Computed values

| Formula | Symmetry | System | Theory | Remark | Result |
|---|---|---|---|---|---|
| the reaction MoI2* → MoI* + I* on Mo(321) | - | - | RPBE//rev-vdW-DF2 | DFT didn't follow the whole path | activation energy from the adsorbed reactant 0.24 eV |
| am-InGaZnO$_{4}$ | - | O atom (bonded to 2 In and 1 Ga; 3.66 Å from the defect) at an O vacancy (charge +2; the missing O was bonded to 1 In, 1 Ga and 1 Zn; nearest metals In at 1.7 Å, Zn at 2.1 Å, Zn at 3.0 Å, Ga at 3.1 Å and Ga at 3.4 Å) | HSE06 on r2SCAN geometries | such values missed their lab check; a learned potential made the glass; includes a lasting rearrangement of the glass | ¹⁷O quadrupolar coupling constant C_Q 5.76 MHz |
| alpha-quartz SiO$_{2}$ | P3$_{2}$21, no. 154 | N-Mg pair (N$_{\mathrm{O}}$–Mg$_{\mathrm{Si}}$), charge 0, spin 1/2, about C1 symmetry, nucleus: O with 2 Si at 1.62 to 1.64 Å, 2.71 Å from the atom with the most spin | DD-PBE0 on HSE06 geometries | - | ¹⁷O isotropic hyperfine coupling constant -3.64 MHz; anisotropic ¹⁷O hyperfine coupling constant b (A∥ = a + 2b) -1.19 MHz; ¹⁷O nuclear quadrupole coupling e²Qq/h -6.01 MHz; integrated spin magnetization in the atom's Voronoi volume 0.005 electrons |
| bare, unpassivated ($\bar{1}$11) surface of the monoclinic polymorph of HfO$_{2}$ | - | Cl atom (bonded to Ti) of intact adsorbed TiCl4, surface coverage 0.76 nm⁻² | PBEsol ΔSCF on r2SCAN+rVV10 geometries | its lab check passed, but had no case like this | Cl 2p3/2 binding energy (referenced to the vacuum level of the adsorbate-free surface, calibrated to one measured line) 204.34 eV |
| fluorinated α-Al$_{2}$O$_{3}$ (0001) surface with an F coverage of 15.3 nm⁻² | - | reaction Al* + 3 F* + 3 SiCl4(g) → Al vacancy + AlCl3(g) + 3 SiFCl3(g) at a top Al atom (originally bonded to 3 O and 3 F), 1.37 nm² surface cell | r2SCAN+rVV10 | this method missed its lab check on which materials etch | energy change of the overall reaction per etched atom 3.90 eV |
| loss of CHF from C$_{2}$HF$_{3}$ to give CF$_{2}$ in the gas phase | - | parent molecule: trifluoroethylene | PBE0-D3(BJ)//ωB97X-D3(BJ) | not checked against measurements | ΔE$_{diss}$(0 K) 4.99 eV |
| a free-standing (111) film of 2 cation layers cut from polar orthorhombic (Pca21) ZrO2 | - | polar axis c, with 4 H2O taken up on each face per 46 Å² cell | HSE06 on r2SCAN+rVV10 geometries | not checked against measurements; includes the effect of the field from its faces' net charge | surface excess energy per unit area relative to the parent crystal and gaseous H$_{2}$O at 0 K, averaged over both sides -0.192 J/m²; formation energy relative to monoclinic P21/c bulk and gas-phase H$_{2}$O at 0 K -74.7 meV per cation |
| RhCl₃(a) → RhCl₂(a) + Cl(a) on the Rh(211) facet | - | - | rev-vdW-DF2 | this method missed its lab check; it probably has a faster way to split | activation energy from the adsorbed reactant 0.04 eV; E$_{a}$,app (from the gas-phase reactant) -6.18 eV |
| cubic Y2O3 | Ia-3 | interstitial F, with the pure elements as reservoirs | HSE06 hybrid DFT | a lower state may be missing; the guest may have taken a host atom's site; not checked against measurements | energy of formation for net charge +1 with the electron chemical potential at the VBM -3.04 eV |
| O-precovered Ru(0001) (0.25 ML, hcp sites, 2×2) | - | C atom (bonded to O and 2 C; one of 2 alike) of intact adsorbed acetylacetone (enol), surface coverage 0.99 nm⁻² | r2SCAN on r2SCAN+rVV10 geometries | - | ground-state QTAIM charge of C 0.77 e; q$_{Bader}$(C) with the core hole (hole charge included) -0.40 e; adsorbate Bader electron gain in the core-hole state (overstates charge transfer) 0.98; range (max − min) of C 1s shifts over like atoms in the initial-state approximation 0.06 eV |
| CH(SiH)CHCHCHCH ring adsorbed on Co/Si-terminated CoSi$_{2}$(110) | - | - | rev-vdW-DF2 | this method missed its lab check | formation energy relative to SiH$_{4}$(g), CH$_{4}$(g) and H$_{2}$(g) 4.47 eV |
| [Sn(OH)$_{6}$]²⁻ + H⁺ + Cl⁻ ⇌ [SnCl(OH)$_{5}$]²⁻ + H$_{2}$O in water | - | - | ωB97M-V/SMD//B3LYP-D4 with no outer waters and a literature proton hydration energy | not checked against measurements, and ωB97M-V/SMD's mean absolute error on binding constants is 8.1 log units | log K at 25 °C 12.9; standard reaction free energy ΔG° at 25 °C -73.6 kJ mol⁻¹ |
| wurtzite GaN | P6$_{3}$mc, no. 186 | Si dopant on a N site (Si$_{\mathrm{N}}$), q = -1, defect density 1×10²⁰ cm⁻³, RTA at 300 K, without phonon-carrier scattering | HSE06 (partly with r2SCAN force constants) + T-matrix and Boltzmann transport | the same calculation in r2SCAN missed its lab check on dopants that give free carriers; the defect's scattering is probably a little low; the change in the bonds probably reaches beyond the atoms calculated | frequency below which phonons contribute 50% of κ$_{L}$ 2.1 THz; Λ$_{ph}$ at 50% cumulative κ$_{ph}$ 900 nm |
| diamond cubic Si | Fd$\bar{3}$m, no. 227 | C-As pair (C$_{\mathrm{Si}}$–As$_{\mathrm{Si}}$), charge -1, C3v symmetry, local vibrational mode: the only one, 2-fold degenerate | r2SCAN meta-GGA | - | proportion of the vibrational mode's kinetic energy localised on the carbon of the defect 0.81; greater of the fractional contributions to the mode kinetic energy from the 2 Si neighbours 1.86 Å away from the C of the defect 0.07; mode KE fraction on one Si at 1.86 Å from defect C (lower of 2 values) 0.07; fractional contribution to the mode kinetic energy from a Si neighbour 1.88 Å away from the C of the defect 0.06 |
| rock salt MgO | - | vanadium dopant on a Mg site, charge q = 0, 2S = 3 | PBEsol (partly with r2SCAN force constants) + T-matrix and Boltzmann transport | the same calculation in r2SCAN missed its lab check; leaves out scattering by the defect's spin or reorientation | lattice heat conductivity for 1 × 10¹⁷ defects per cubic centimetre at room temperature 54.2 W/m-K; κ$_{L}$ at room temperature with 1 × 10¹⁸ defects/cm³ 54.2 W/m-K; k$_{L}$ (300 K, defect conc. 1e19 cm⁻³) 53.5 W/m-K; lattice thermal conductivity at room temperature for a defect concentration of 1 × 10²⁰ cm⁻³ 48.7 W/m-K; phonon thermal conductivity at room temperature and a defect density of 1 × 10²¹ cm⁻³ 32.0 W/m-K |
| electron-impact dissociative attachment of InHF$_{2}$ gas forming InF$_{2}$ and H⁻ | - | - | B2GP-PLYP-D3(BJ)//ωB97X-D3(BJ) | not checked against measurements | 0 K thermochemical limit for the reaction 2.31 eV |
| the transition state of the gas-phase oxidative addition Ru(PhEt) + CH3OH → RuH(CH3O)(PhEt) | - | singlet path; PhEt: ethylbenzene | ωB97X-D3(BJ) | - | absolute frequency of the imaginary mode 1111 cm-1; length of the extra ruthenium-carbon bond connecting the two reaction partners 2.32 Å; Mayer bond index of the additional Ru–C bond joining the two reactants 0.26; length of the extra ruthenium-hydrogen bond connecting the two reaction partners 1.88 Å; Mayer bond index of the additional Ru–H bond joining the two reactants 0.24; Hirshfeld charge of the first reactant fragment 0.08 e |
| RhSi | Pnma | jump of one host Rh atom into a neighboring Rh vacancy, 3.01 Å jump with fractional vector 0, -0.5, 0.4 | RPBE | not checked against measurements | saddle-point energy relative to the initial state 3.00 eV |
| product complex of the gas-phase reaction Ru(C2H5)Cp(CO)2 + SiH(NH2)3 → RuH(C2H5)(CO)2 + Si(NH2)3(cyclo[CHCHCHCHCH]) | - | singlet; second reactant: a molecular model of a hydride on nitride; surface modeled: silicon nitride | ωB97X-D3(BJ) | - | Si-C bond distance (bond that forms during the reaction) 1.89 Å; Si-C MBO (bond formed on reaction) 0.95 |
| Ge(100)-(2×1) with 0.5 ML OH and 0.5 ML H (one of each on every dimer, OH all on one side of the row) | - | band of the antisymmetric C-H stretch of CH3 bonded to Si (6 modes per cell) at the reacting site after the step O-H* + SiMe3(NMe2) → O-SiMe3* + HNMe2, cell area 1.3 nm² | DFT (PBEsol) | the product may have lower forms | average bond length for the stretching mode 1.104 Å |
| the gas-phase dissociative electron attachment e⁻ + CF2ClBr → CF2Cl⁻ + Br | - | - | PBE0-D3(BJ)//ωB97X-D3(BJ) | not checked against measurements | 0 K thermochemical limit for the reaction 0.88 eV |
| gas-phase ligand exchange ScCp2Cl + AlH3 → ScHCp2 + AlH2Cl | - | - | PW6B95-D3(BJ)//ωB97X-D3(BJ) | not checked against measurements | enthalpy change from reactants to products at 298 K 55.7 kJ mol⁻¹ |
| gaseous Al(N(CH3)2)2(CH3O) | - | 10 Pa in 100 Pa N$_{2}$ | unimolecular rate theory on PBE0-D3(BJ) | the same calculation in ωB97M-V missed its lab check on main-group rates | log10(k$_{tot}$/s⁻¹) for one-step unimolecular decomposition at 100 °C -11.1; log10(k$_{tot}$/s⁻¹) for one-step unimolecular decomposition at 200 °C -6.0; log10(k$_{tot}$/s⁻¹) for one-step unimolecular decomposition at 300 °C -2.7; log10(k$_{tot}$/s⁻¹) for one-step unimolecular decomposition at 400 °C -0.4; temperature where the summed rate of all one-step unimolecular decomposition channels equals 0.01 s⁻¹ 325 °C |
| isolated As⁰–Zr⁰ atom pair | - | for the lowest-energy unrestricted determinant found | scalar-relativistic r2SCAN | - | N$_{α}$ − N$_{β}$ at R = 1.3 Å 3; N$_{α}$ − N$_{β}$ at R = 1.4 Å 3; N$_{α}$ − N$_{β}$ at R = 1.5 Å 3; N$_{α}$ − N$_{β}$ at R = 1.6 Å 3; N$_{α}$ − N$_{β}$ at R = 1.8 Å 1; N$_{α}$ − N$_{β}$ at R = 2 Å 1 |
| gas-phase reaction SiH3(NMe2) + NH3 → SiH3(NH2) + HNMe2 | - | - | ωB97M(2)//PBE0-D3(BJ) | not checked against measurements; the barrier from the reactants' complex may be much higher | single-step enthalpy barrier at 298 K from separated reactants 108.6 kJ mol⁻¹ |
| tetragonal (P42/nmc) Hf$_{0.5}$Zr$_{0.5}$O$_{2}$ co-doped with Y on 3.12% and Ga on 3.12% of the cation sites, with compensating vacancies on 1.56% of the O sites | - | fully relaxed, single Hf$_{15}$Zr$_{15}$YGaO$_{63}$ SQS | DFT (PBEsol) | not checked against measurements | pseudocubic lattice parameter, shortest axis 5.069 Å; intermediate-length cell edge in the pseudocubic setting 5.074 Å; longest pseudocubic lattice parameter 5.171 Å |
| adsorbate-free Co (0001) facet | - | adsorbed product of the step aniline → NHPh* + H* (aniline dissociates at a bond to H), surface coverage 1.19 nm⁻² | r2SCAN on r2SCAN+rVV10 geometries | the product may have lower forms | Φ_(surface+adsorbate) 3.71 eV |
| bare (110) face of tungsten | - | reaction MoO2Cl2 → MoO2Cl* + Cl*, 1.13 nm² supercell | r2SCAN+rVV10 | not checked against measurements | annealed-surface reaction energy, separated reactants to adsorbed products -5.53 eV |
| aqueous cleavage of the Si-C bond of Si(OH)3-CH2OH (a cluster model of a low-k film, as made or after a plasma) by HF | - | associative pathway, 3 additional explicit waters, etchant concentration 1 mol/L | ωB97M-V/SMD//B3LYP-D4 | this method missed its lab check; the change with temperature is unreliable | overall free-energy barrier ΔG‡ (80 °C, largest climb from the reactants or any earlier minimum) 163.5 kJ mol⁻¹; log10 k (Eyring, per bond, k in s⁻¹, 80 °C, 1 M etchant) -11.3 |
| gas-phase dissociative electron attachment e⁻ + InMe2(NH2) → InMe2⁻ + NH2 | - | - | PBE0-D3(BJ)//ωB97X-D3(BJ) | not checked against measurements | 0 K thermochemical limit for the reaction 1.98 eV |
| 5-layer stack of BN in Ab Ba Ac Cb Bc stacking | - | bottom-up stacking notation, uppercase anions | DFT-LDA | not checked against measurements | calculated energy gap 3.87 eV |